## PtSn4 (#68)
r2SCAN results
average atomic basin volume of platinum from Bader analysis: 23.8 Å^3
average atomic basin volume of tin from Bader analysis: 24.0 Å^3

## Hg2ZrS2 (#164)
r²SCAN+rVV10 results
average atomic basin volume of mercury from Bader analysis: 30.6 Å^3
average atomic basin volume of zirconium from Bader analysis: 12.2 Å^3
average atomic basin volume of sulfur from Bader analysis: 26.1 Å^3

## B20 OsSi
r2SCAN results
average atomic basin volume of osmium from Bader analysis: 18.1 Å^3
average atomic basin volume of silicon from Bader analysis: 8.8 Å^3

## Mg3RuRh2In3 (P-62m)
r2SCAN results
average atomic basin volume of magnesium from Bader analysis: 6.1 Å^3
average atomic basin volume of ruthenium from Bader analysis: 22.8 Å^3
average atomic basin volume of rhodium from Bader analysis: 27.4 Å^3
average atomic basin volume of indium from Bader analysis: 21.5 Å^3

## MgCo5Ga4 (#123)
r2SCAN results
average atomic basin volume of magnesium from Bader analysis: 5.2 Å^3
average atomic basin volume of cobalt from Bader analysis: 13.8 Å^3
average atomic basin volume of gallium from Bader analysis: 11.8 Å^3

## Ca2IrCu (#123)
r2SCAN results
average atomic basin volume of calcium from Bader analysis: 13.2 Å^3
average atomic basin volume of iridium from Bader analysis: 29.6 Å^3
average atomic basin volume of copper from Bader analysis: 26.7 Å^3

## PdC6N4H8Cl2 (#2)
r²SCAN+rVV10 results
average atomic basin volume of palladium from Bader analysis: 18.1 Å^3
average atomic basin volume of carbon from Bader analysis: 10.9 Å^3
average atomic basin volume of nitrogen from Bader analysis: 11.4 Å^3
average atomic basin volume of hydrogen from Bader analysis: 5.1 Å^3
average atomic basin volume of chlorine from Bader analysis: 29.3 Å^3

## AgTe3I (#53)
r²SCAN+rVV10 results
average atomic basin volume of silver from Bader analysis: 22.5 Å^3
average atomic basin volume of tellurium from Bader analysis: 35.5 Å^3
average atomic basin volume of iodine from Bader analysis: 41.6 Å^3

## Co3Ni2 (#166)
r2SCAN results
average atomic basin volume of cobalt from Bader analysis: 10.6 Å^3
average atomic basin volume of nickel from Bader analysis: 10.7 Å^3

## TlFeO3 (#62)
r²SCAN+U results
average atomic basin volume of thallium from Bader analysis: 14.9 Å^3
average atomic basin volume of iron from Bader analysis: 7.5 Å^3
average atomic basin volume of oxygen from Bader analysis: 11.6 Å^3

## CuIn4SnS8 (R3m)
r2SCAN results
average atomic basin volume of copper from Bader analysis: 15.4 Å^3
average atomic basin volume of indium from Bader analysis: 16.3 Å^3
average atomic basin volume of tin from Bader analysis: 17.0 Å^3
average atomic basin volume of sulfur from Bader analysis: 26.9 Å^3

## WCo6Al5 (#65)
r2SCAN results
average atomic basin volume of tungsten from Bader analysis: 15.1 Å^3
average atomic basin volume of cobalt from Bader analysis: 16.8 Å^3
average atomic basin volume of aluminum from Bader analysis: 5.4 Å^3